crystal	space group	method	result
monoclinic Lu4Cu4Mn3FeSc4O20	Cm	r²SCAN+U	spin-spiral energy gain over the lowest collinear state 7.7 meV per magnetic atom; spin-spiral period length 2π/q 11 angstrom; spin-spiral turn angle between the closest neighbors that turn, measured from collinear alignment 59 degrees; turn angle per unit length of the magnetic spiral 327 ° per nm
monoclinic Ba3IrO6	C2/m	r²SCAN	spin-spiral energy gain over the lowest collinear state 1.5 meV per magnetic atom; spin-spiral period length 2π/q 20 angstrom; spin-spiral turn angle between the closest neighbors that turn, measured from collinear alignment 72 degrees; turn angle per unit length of the magnetic spiral 177 ° per nm
Zr2MnCoSi2	P21/m	r²SCAN	spin-spiral energy gain over the lowest collinear state 0.0 meV per magnetic atom; turn angle per unit length of the magnetic spiral 0 ° per nm; spin-spiral turn angle between the closest neighbors that turn, measured from collinear alignment 0.00 degrees
trigonal La2GdO4	P-3m1	r²SCAN	spin-spiral energy gain over the lowest collinear state 0.0 meV per magnetic atom; turn angle per unit length of the magnetic spiral 0 ° per nm; spin-spiral turn angle between the closest neighbors that turn, measured from collinear alignment 0.00 degrees; portion of the energy cost of twisting the magnetic order offset by frustrated couplings 30 %